formula & case & theory & remark & infrared intensity (per cell, summed over both in-plane directions) [km/mol] \\
\hline
OH-terminated amorphous SiO2 (4.1 OH nm⁻²) & band of the antisymmetric C-H stretch of CH3 bonded to Si (4 modes per cell) at the reacting site after the step O-H* + O-SiMe2(NMe2)* → (O)2SiMe2* + HNMe2 (earlier: SiMe2(NMe2)2 binds at O-H and loses NMe2 as HNMe2), computational cell 1.5 nm² in area & GGA-PBEsol & not checked against measurements; one small patch, and a learned potential made the glass; the product may have lower forms; rough, from few k-points & 3.9 \\